Crystal, Symmetry, Case, Method, Remark, γ_surf [J m⁻²]
(100)-oriented marcasite-type ruthenium diarsenide surface, "Pnnm, orthorhombic", d_slab = 8.1 Å, PET-MAD-S 1.6 (machine-learned potential), -, 2.1
(10-10)-oriented Al4Li5 surface, "P-3m1, trigonal", d_slab = 3.8 Å, PBE+D3(BJ), doubtful: it includes the strain energy of another functional's geometry, 1.1
Cd3S2Se, P3m1, "(11-20) surface, 4.3 Å film", PET-MAD-S 1.6 (machine-learned potential), -, 0.3
galena (lead(II) sulfide), "Fm-3m, cubic", "(001) facet, d_slab = 12.0 Å", PET-OMat-S (machine-learned potential), -, 0.1